Computed values

PBE+D3(BJ) run on InGaTe2 [P-6m2], -0.8% biaxial strain in the (0001) plane finished: V/N = 32.0 Å3/atom